Simulation summary

When PdCoNi$_2$ in P$\bar{6}$m2 is calculated with rSCAN, the net magnetic moment μ is 0.92 μB per atom.